Simulation summary

When a (010) slab of C54 titanium disilicide (slab thickness = 4.1 Å) is calculated with PW91, the N(E) within ~0.2 eV of EF is 0.762 states/eV per atom.